First-principles data

LiMnRhO$_{4}$ in #91, element: Li | HSE06 hybrid DFT | average lithium binding energy 4.85 eV | average voltage for full Li extraction 4.85 V | Li-induced volumetric strain with respect to the empty framework -0.3 % | calculated band gap after complete Li removal 1.56 eV